TiSrO$_2$ (space group I4/mmm, no. 139) / r²SCAN+U / ρ$_{calc}$: 4.66 g cm⁻³ / energy relative to competing phases: 202 meV per atom / electronic density of states at the Fermi level N(E$_F$): 0.10 per eV per atom
Bi$_{18}$Ag$_{17}$CrCs$_{36}$ (space group P$\bar{1}$, no. 2) / r²SCAN / ρ$_{calc}$: 5.41 g cm⁻³ / energy relative to competing phases: 12 meV per atom / cohesive energy: 2.05 eV/atom
CoTiH$_3$ (space group Cmcm, no. 63) / r²SCAN / ρ$_{calc}$: 5.33 g cm⁻³ / energy relative to competing phases: 20 meV per atom / cohesive energy: 3.59 eV/atom / electronic density of states at the Fermi level N(E$_F$): 0.30 per eV per atom
MnNb$_3$ (space group Cmmm, no. 65) / r²SCAN / ρ$_{calc}$: 8.10 g cm⁻³ / energy relative to competing phases: 30 meV per atom / cohesive energy: 5.62 eV/atom / electronic density of states at the Fermi level N(E$_F$): 0.86 per eV per atom
HfTi5Cr6Ge6 (space group P-62m) / r²SCAN / ρ$_{calc}$: 7.04 g cm⁻³ / energy relative to competing phases: 22 meV per atom / cohesive energy: 4.55 eV/atom / electronic density of states at the Fermi level N(E$_F$): 0.44 per eV per atom
CaGeBi2 (space group I-42d) / r²SCAN+rVV10 / ρ$_{calc}$: 6.62 g cm⁻³ / energy relative to competing phases: 310 meV per atom / cohesive energy: 3.01 eV/atom / electronic density of states at the Fermi level N(E$_F$): 0.15 per eV per atom
Zr$_3$LaN$_5$ (space group Cmcm, no. 63) / r²SCAN / ρ$_{calc}$: 6.59 g cm⁻³ / energy relative to competing phases: -22 meV per atom / cohesive energy: 6.82 eV/atom
SnMo2O5 (space group P-1) / r²SCAN+rVV10 / ρ$_{calc}$: 5.76 g cm⁻³ / energy relative to competing phases: 90 meV per atom / cohesive energy: 5.61 eV/atom
CsCe(BN2)(CN2) (space group P-1) / r²SCAN / ρ$_{calc}$: 3.96 g cm⁻³ / energy relative to competing phases: 169 meV per atom / cohesive energy: 5.60 eV/atom
YVCo3 (space group Pmmn) / r²SCAN / ρ$_{calc}$: 6.86 g cm⁻³ / energy relative to competing phases: 62 meV per atom / cohesive energy: 4.68 eV/atom / electronic density of states at the Fermi level N(E$_F$): 0.64 per eV per atom
Ge3N4 (space group Cmmm) / r²SCAN / ρ$_{calc}$: 6.30 g cm⁻³ / energy relative to competing phases: 229 meV per atom / cohesive energy: 4.33 eV/atom; vs experiment: Ge3N4 (phase not stated): density 5.25 g/cm³ (300 K)
Ti2SiO6 (space group P-1) / r²SCAN / ρ$_{calc}$: 3.57 g cm⁻³ / energy relative to competing phases: 38 meV per atom / cohesive energy: 6.64 eV/atom
Al$_2$Co$_2$YB (space group P4/mmm, no. 123) / r²SCAN / ρ$_{calc}$: 5.33 g cm⁻³ / energy relative to competing phases: 71 meV per atom / cohesive energy: 4.96 eV/atom / electronic density of states at the Fermi level N(E$_F$): 0.40 per eV per atom
MgLiCsH$_4$ (space group P2$_1$/m, no. 11) / r²SCAN / ρ$_{calc}$: 2.29 g cm⁻³ / energy relative to competing phases: 38 meV per atom / cohesive energy: 2.24 eV/atom
Ru$_4$C (space group Cmmm, no. 65) / r²SCAN / ρ$_{calc}$: 11.36 g cm⁻³ / energy relative to competing phases: 241 meV per atom / cohesive energy: 6.32 eV/atom / electronic density of states at the Fermi level N(E$_F$): 0.85 per eV per atom
MgCu$_3$Si$_4$O$_{12}$ (space group Pmna, no. 53) / r²SCAN+U / ρ$_{calc}$: 3.77 g cm⁻³ / energy relative to competing phases: 54 meV per atom
TaGe$_9$ (space group Cmcm, no. 63) / r²SCAN / ρ$_{calc}$: 6.39 g cm⁻³ / energy relative to competing phases: 73 meV per atom / cohesive energy: 4.28 eV/atom / electronic density of states at the Fermi level N(E$_F$): 0.12 per eV per atom
MnF$_3$ (space group Pm$\bar{3}$m, no. 221) / r²SCAN / ρ$_{calc}$: 3.32 g cm⁻³ / energy relative to competing phases: -81 meV per atom / cohesive energy: 4.31 eV/atom / electronic density of states at the Fermi level N(E$_F$): 0.09 per eV per atom; vs experiment: MnF3 (C2/c): cohesive energy 4.12 eV per atom (heats of formation); MnF3 (triclinic, distorted rhombohedral, P-1): density 3.66 g/cm³ (powder, X-ray diffraction)
ZrAs$_2$Se$_5$ (space group P$\bar{1}$, no. 2) / r²SCAN+rVV10 / ρ$_{calc}$: 4.97 g cm⁻³ / energy relative to competing phases: 23 meV per atom / cohesive energy: 3.86 eV/atom
AuNi$_3$Na$_4$F$_{12}$ (space group P2$_1$/c, no. 14) / r²SCAN / ρ$_{calc}$: 4.80 g cm⁻³ / energy relative to competing phases: 76 meV per atom / cohesive energy: 3.95 eV/atom
LaN (space group P6$_3$/mmc, no. 194) / r²SCAN / ρ$_{calc}$: 7.11 g cm⁻³ / cohesive energy: 5.84 eV/atom; vs experiment: LaN (Fm-3m): cohesive energy 289 kcal/mol, or 6.27 eV per atom (six-coordinate structure); LaN (cubic, Fm-3m): density 6.73 g/cm³ (298 K)
TiNaKF$_6$ (space group P2$_1$/c, no. 14) / r²SCAN / ρ$_{calc}$: 2.75 g cm⁻³ / energy relative to competing phases: 11 meV per atom / cohesive energy: 4.81 eV/atom
AuF$_2$ (space group Immm, no. 71) / r²SCAN / ρ$_{calc}$: 7.99 g cm⁻³ / energy relative to competing phases: 103 meV per atom / cohesive energy: 2.66 eV/atom
VSiF$_7$ (space group P$\bar{1}$, no. 2) / r²SCAN+U+rVV10 / ρ$_{calc}$: 2.79 g cm⁻³ / energy relative to competing phases: 86 meV per atom